Computed values

orthorhombic Cs₂Cd₃Te₄ [#72], carriers: both by HSE06 => smallest principal electron effective mass (HSE06) 0.18 m_e, HSE06 electron effective mass along the heaviest direction 0.22 m_e, HSE06 electron DOS mass 0.20 m_e, assured electron density-of-states effective mass (HSE06) 0.20 m_e, HSE06 conduction-band complexity factor 0.9, assured N_v*K* for electrons (HSE06) 0.9